At the r2SCAN+U level, MgSc2V2O8 (No. 5) shows a K/G of 2.14, a compressional wave velocity of 7.36 km s⁻¹, a transverse sound velocity of 3.95 km s⁻¹, a mean sound velocity v_m of 4.41 km s⁻¹, a Debye temperature of 564 K and a κ_min of 1.6 W/m·K.

According to r2SCAN meta-GGA, Pt3InSb2 (Cmcm) has a computed E_gap of 0.00 eV.

According to r2SCAN+U, Li2MnGeO4 (No. 31) has an electron effective mass m_e* along the a direction of 0.44 mₑ, an electron effective mass along the c axis of 0.45 mₑ and a m_e*[010] of 0.48 mₑ.

At the r2SCAN meta-GGA level, Sr2Ga7Al (No. 115) shows an unscreened Drude plasma energy of 4.33 eV, a minimum Drude plasma frequency over polarization directions of 2.42 eV, a lowest plasmon frequency of 12.98 eV, an opaque-surface solar absorptance α_sol of 39 %, a T_vis of a 10 nm film of 14 % and a bandwidth of hyperbolic dispersion of 0.21 eV.

At the r2SCAN shifted to the HSE06 gap level, ZnIn2TiO6 (R3) shows an ordinary index n_o at 589 nm (E ⊥ c) of 2.20 and a n (E ∥ c, λ = 589 nm) of 2.10.

According to r2SCAN meta-GGA, Zr2Ni2Zn3 (No. 12) has a bandwidth of hyperbolic dispersion of 0.00 eV and an interband ε_2 averaged over 800–2500 nm of 47.

At the r2SCAN meta-GGA level, monoclinic Bi4Ti3O12 shows a K/G of 1.57, a compressional wave velocity of 4.42 km s⁻¹, a transverse sound velocity of 2.60 km s⁻¹, a mean sound velocity v_m of 2.88 km s⁻¹, a Debye temperature of 365 K and a κ_min of 0.97 W/m·K.

At the r2SCAN + SOC level, BaCa2WN4 (No. 61) shows a bandgap (r2SCAN, SOC included) of 2.96 eV.

At the r2SCAN meta-GGA level, SrAgZnF6 (No. 15) shows a ΔE to next VB (same spin) of 0.17 eV.

According to r2SCAN meta-GGA, NiSi3P2 (No. 1) has a plasma frequency of 0.83 eV, a square root of the mean-square Fermi velocity of 3.56 ×10⁵ m/s, a product of electrical resistivity ρ and carrier mean free path λ of 264 ×10⁻¹⁶ Ω m², a minimum plasma frequency of 0.59 eV, a maximum plasma frequency of 0.97 eV and a ρλ product along the best axis of 210 ×10⁻¹⁶ Ω m².

According to r2SCAN meta-GGA, HfTiPt6 (P4/mmm) has a L* of 82, a CIELAB a* of -3, a b* coordinate in CIELAB colour space of 1 and a C* value in CIELAB color space of 3.

According to HSE06 hybrid DFT, SrCaCdBiAs (No. 36) has a computed minimum direct band gap of 0.76 eV, a bandgap calculated with spin–orbit coupling (SOC) of 0.40 eV and a computed minimum vertical band gap in the presence of SOC of 0.40 eV.

According to r2SCAN+rVV10, VOTe (No. 59) has a magnetic moment per atom of 0.50 μ_B/atom.

According to r2SCAN meta-GGA, Y2Zr2S7 (No. 44) has an EFG tensor eigenvalue V_zz for Y of 9.37 ×10²¹ V/m² and an asymmetry parameter η of the Y EFG tensor of 0.72.

At the r2SCAN meta-GGA level, Rb2PuO4 (No. 139) shows a m_h* (ab plane) of 8.2 mₑ.

According to r2SCAN + SOC, BaSnF6 (No. 67) has a valence-band spin-splitting energy of 0.00 meV, a linear-in-k valence-band spin-splitting parameter of 0.00 eV Å, a conduction-band spin splitting of 0.00 meV and a spin-splitting parameter α of the conduction band of 0.00 eV Å.